DFT results

According to r2SCAN on r2SCAN+rVV10 geometries, an N atom (in C16H42N4Zr; bonded to H, 2 C and Zr) of reacted Zr(NEt2)4 (turned into C16H42N4Zr (with H2 from the slab, on O)) on (101) surface of α-cristobalite SiO2 with a single-silanol density of 4.9 nm⁻² (adsorbed at an areal density of 0.61/nm²) (remark: other products may be lower) has a Bader charge of N (ground state) of -1.19 e, a Bader charge of N (with the core hole, counting its charge) of -1.21 e and an adsorbate's gain of Bader electrons with the core hole (which overstates the charge transfer) of 0.07.
According to r²SCAN, a silicon-on-nitrogen antisite defect paired with a nitrogen monovacancy in β-Si3N4 (N site (3 × Si, 1.73–1.74 Å), q = -2) has a Bader charge of N (one atom 3.8 Å from the defect's centre) of -2.29 e, a Bader charge of N (one atom 3.9 Å from the defect's centre) of -2.33 e, a Bader charge of N (one atom 4.1 Å from the defect's centre) of -2.31 e and a Bader charge of N (one atom 4.4 Å from the defect's centre) of -2.30 e.
According to r2SCAN on r2SCAN+rVV10 geometries, a surface N atom (bonded to H and 3 Al; level with the adsorbate-free surface's top heavy atom) beside reacted HF (split into F (on Al) and H (on N)) on bare AlN(10-10) (coverage 1.08 per nm²) (remark: other products may be lower) has a Bader charge of N (ground state) of -2.03 e and a Bader charge of N (with the core hole, counting its charge) of -1.59 e.